Computed values

Compound; Space group; System; Functional; Formation energy from the elements [eV atom⁻¹]; lab value
Pr-Zn-Al compound PrZnAl; C2/m; -; r²SCAN; -0.47; -
manganese platinum selenide (MnPt₂Se₆); C2/m; -; r2SCAN+rVV10; -0.50; -
lithium indium telluride (LiIn₅Te₈); P-42m; -; r2SCAN+rVV10; -0.51; -
lutetium mercury nitride (Lu₃HgN); Pm-3m; -; r²SCAN; -1.10; -
VCl3·6H2O; R-3c; -; r2SCAN+rVV10; -1.22; -
vanadium boride (V₃B₄); Immm; spin-unpolarized; r²SCAN; -0.88; V3B4 (Immm): formation enthalpy -486.6 kJ/mol, or -0.72047 eV/atom (298 K)
barium chromium oxide (Ba₂CrO₅); C2/m; -; r²SCAN; -2.62; -
tantalum germanide (Ta₅Ge₃); I4/mcm; -; r²SCAN; -0.42; -